- Cr3 K2 O8 Sb1 (C2/m, #12): r2SCAN+U mean atomic volume 14.1 Å³/atom